DFT results

Calculations on the reaction W* + 5 CO(g) → W(CO)5(g) at the added W atom (originally bonded to 4 W) on W(110) (one adatom) (surface area of 1.77 nm² per cell) with r2SCAN+rVV10 (remark: not checked against measurements) yield an overall reaction energy per atom removed of -4.13 eV.

Calculations on the etch reaction CoCl2(s) + 2 H2O(g) → Co(OH)2(g) + 2 HCl(g) of bulk CoCl2 (R-3m) with ωB97M-V//r2SCAN+rVV10 (remark: only r2SCAN+rVV10 has a lab check's verdict) yield an overall reaction energy per atom removed of 4.11 eV.

Calculations on the reaction Al* + 3 F* + SiCl4(g) → Al vacancy + AlF2Cl(g) + SiFCl3(g) at a top Al atom (originally bonded to 6 F) on α-AlF₃(01-12) at the hexacoordinated surface site (surface area of 1.92 nm² per cell) with rev-vdW-DF2//r2SCAN+rVV10 (remark: r2SCAN+rVV10 missed its lab check on which materials etch) yield an overall reaction energy per atom removed of 4.57 eV.

Calculations on the reaction Zr* + 4 F* + 2 H(Me2amd)(g) → Zr vacancy + ZrF2(Me2amd)2(g) + 2 HF(g) (Me2amd = N,N'-dimethylacetamidinate) at a top Zr atom (originally bonded to 6 F; already out on the surface, 6.4 Å from its lattice site) on fluorinated monoclinic ZrO2(-111), with 18.0 F per nm² (in a rebuilt form of the surface, 1.33 nm² cell) with rev-vdW-DF2//r2SCAN+rVV10 (remark: r2SCAN+rVV10 missed its lab check on which materials etch; the last uptake includes an O atom's return to its site; the surface has many rebuilt forms, and lower ones may exist; the surface is metastable, as it has a lower form) yield an overall reaction energy per atom removed of 2.89 eV.

With rev-vdW-DF2//r2SCAN+rVV10, we obtain for the reaction Sn* + 4 F* + 3 CH3COOH(g) → Sn vacancy + SnF(CH3COO)3(g) + 3 HF(g) at a top Sn atom (originally bonded to 6 F) on (001) SnF₄ surface (surface area of 1.65 nm² per cell) (remark: r2SCAN+rVV10 missed its lab check on which materials etch) an overall reaction energy per atom removed of 2.65 eV.

With HSE06-D3(BJ)//r2SCAN+rVV10, we obtain for the etch reaction CoO(s) + 2 HCl(g) + PMe3(g) → CoCl2(PMe3)(g) + H2O(g) of bulk CoO (Fm-3m) (remark: only r2SCAN+rVV10 has a lab check's verdict; another spin state is close in energy) an overall reaction energy per atom removed of -0.87 eV.

Calculations on the etch reaction ScF3(s) + 2 CH3COOH(g) → ScF(CH3COO)2(g) + 2 HF(g) of ScF₃ bulk (Pm-3m) with RPBE//r2SCAN+rVV10 (remark: only r2SCAN+rVV10 has a lab check's verdict) yield an overall reaction energy per atom removed of 2.25 eV.

With rev-vdW-DF2//r2SCAN+rVV10, we obtain for the etch reaction MgCl2(s) + 2 Hacnac(g) → Mg(acnac)2(g) + 2 HCl(g) (acnac = 4-iminopent-2-en-2-olate) of MgCl₂ bulk (R-3m) (remark: only r2SCAN+rVV10 has a lab check's verdict) an overall reaction energy per atom removed of 1.94 eV.

With HSE06-D3(BJ)//r2SCAN+rVV10, we obtain for the reaction In* + 3 F* + 2 iPrOH(g) → In vacancy + InF(OiPr)2(g) + 2 HF(g) at a top In atom (originally bonded to 6 F) on (01-12) InF₃ surface (surface area of 1.17 nm² per cell) (remark: r2SCAN+rVV10 missed its lab check on which materials etch) an overall reaction energy per atom removed of 5.28 eV.

With RPBE//r2SCAN+rVV10, we obtain for the reaction Y* + 3 HCl(g) + 2 PMe3(g) → Y vacancy holding 3 H + YCl3(PMe3)2(g) at a top Y atom (originally bonded to 5 O) on bare bixbyite-type Y₂O₃(111) (surface area of 1.94 nm² per cell) (remark: not checked against measurements) an overall reaction energy per atom removed of -2.47 eV.

With ωB97M-V//r2SCAN+rVV10, we obtain for the reaction Ga* + 3 F* + 2 Ga(NMe2)3(g) → 3 GaF(NMe2)2(g) at the added Ga atom (originally bonded to 6 F) on (01-12) GaF₃ with one additional GaF₃ unit (surface area of 2.01 nm² per cell) (remark: r2SCAN+rVV10 missed its lab check on which materials etch) an overall reaction energy per atom removed of 2.12 eV.

With rev-vdW-DF2//r2SCAN+rVV10, we obtain for the etch reaction MnCl2(s) + 2 H2(g) → MnH2(g) + 2 HCl(g) of MnCl₂ bulk (R-3m) (remark: only r2SCAN+rVV10 has a lab check's verdict) an overall reaction energy per atom removed of 5.57 eV.

With ωB97M-V//r2SCAN+rVV10, we obtain for the reaction Hf* + 4 F* + 4 SiH4(g) → Hf vacancy + HfH4(g) + 4 SiH3F(g) at a top Hf atom (originally bonded to 6 F) on HfOF₂ in amorphous form (surface area of 1.39 nm² per cell) (remark: r2SCAN+rVV10 missed its lab check on which materials etch; one site of one small amorphous model) an overall reaction energy per atom removed of 7.66 eV.

With ωB97M-V//r2SCAN+rVV10, we obtain for the reaction Cd* + 2 F* + HCOOH(g) → Cd vacancy + CdF(HCOO)(g) + HF(g) at a top Cd atom (originally bonded to 7 F) on CdF2(111) (1.50 nm² cell) (remark: r2SCAN+rVV10 missed its lab check on which materials etch) an overall reaction energy per atom removed of 4.37 eV.

With ωB97M-V//r2SCAN+rVV10, we obtain for the reaction Sn* + 4 F* + NH3(g) → Sn vacancy + SnF3(NH2)(g) + HF(g) at a top Sn atom (originally bonded to 5 O and 1 F) on fluorinated rutile SnO2(110), with 9.3 F per nm² (1.29 nm² cell) (remark: r2SCAN+rVV10 missed its lab check on which materials etch; sensitive to the slab's thickness) an overall reaction energy per atom removed of 6.25 eV.

With HSE06-D3(BJ)//r2SCAN+rVV10, we obtain for the reaction Ca* + 2 F* + H2(g) → Ca vacancy + CaHF(g) + HF(g) at a top Ca atom (originally bonded to 7 F) on CaF2(111) (1.52 nm² cell) (remark: r2SCAN+rVV10 missed its lab check on which materials etch) an overall reaction energy per atom removed of 8.55 eV.

With ωB97M-V//r2SCAN+rVV10, we obtain for the etch reaction PbF2(s) + 2 HCl(g) → PbCl2(g) + 2 HF(g) of PbF₂ bulk (Fm-3m) (remark: only r2SCAN+rVV10 has a lab check's verdict) an overall reaction energy per atom removed of 1.68 eV.

With ωB97M-V//r2SCAN+rVV10, we obtain for the reaction Al* + 3 F* + 2 NH3(g) → Al vacancy + AlF(NH2)2(g) + 2 HF(g) at a top Al atom (originally bonded to 3 F and 3 O) on fluorinated α-Al2O3(0001), with 10.2 F per nm² (in a rebuilt form of the surface, 1.37 nm² cell) (remark: r2SCAN+rVV10 missed its lab check on which materials etch; the surface has many rebuilt forms, and lower ones may exist) an overall reaction energy per atom removed of 6.47 eV.

Calculations on the reaction Cr* + 3 F* + CH4(g) → Cr vacancy + CrF2(CH3)(g) + HF(g) at a top Cr atom (originally bonded to 5 F) on CrF₃(01-12) at its fivefold site (surface area of 1.27 nm² per cell) with r2SCAN+rVV10 (remark: this method missed its lab check on which materials etch; includes a rearrangement of the surface) yield an overall reaction energy per atom removed of 7.69 eV.

Calculations on the etch reaction MgF2(s) + 2 PEt3(g) → MgF2(PEt3)2(g) of MgF₂ bulk (P42/mnm) with HSE06-D3(BJ)//r2SCAN+rVV10 (remark: only r2SCAN+rVV10 has a lab check's verdict) yield an overall reaction energy per atom removed of 1.98 eV.

With ωB97M-V//r2SCAN+rVV10, we obtain for the reaction Cu* + Cl* + Htfac(g) → Cu vacancy + Cu(tfac)(g) + HCl(g) (tfac = trifluoroacetylacetonate) at a top Cu atom (originally bonded to 3 Cl) on (110) CuCl surface (surface area of 1.60 nm² per cell) (remark: r2SCAN+rVV10 missed its lab check on which materials etch; the whole slab distorted, so it may not be the real surface) an overall reaction energy per atom removed of 2.91 eV.

Calculations on the reaction Zn* + 2 F* + 2 HCl(g) → Zn vacancy + ZnCl2(g) + 2 HF(g) at a top Zn atom (originally bonded to 5 F) on (101) ZnF₂ surface (surface area of 1.32 nm² per cell) with rev-vdW-DF2//r2SCAN+rVV10 (remark: r2SCAN+rVV10 missed its lab check on which materials etch) yield an overall reaction energy per atom removed of 1.78 eV.

Calculations on the reaction Ti* + 4 F* + 2 SiH4(g) → Ti vacancy + TiH2F2(g) + 2 SiH3F(g) at a top Ti atom (originally bonded to 4 O and 2 F) on anatase TiO₂(101) after fluorination to 10.3 F nm⁻² (surface area of 1.16 nm² per cell) with RPBE//r2SCAN+rVV10 (remark: r2SCAN+rVV10 missed its lab check on which materials etch) yield an overall reaction energy per atom removed of 3.27 eV.

With rev-vdW-DF2//r2SCAN+rVV10, we obtain for the reaction Zr* + 4 F* + 3 HBr(g) → ZrFBr3(g) + 3 HF(g) at the added Zr atom (originally bonded to 6 F) on β-ZrF₄(100) with one extra ZrF₄ unit (surface area of 1.54 nm² per cell) (remark: r2SCAN+rVV10 missed its lab check on which materials etch) an overall reaction energy per atom removed of 2.00 eV.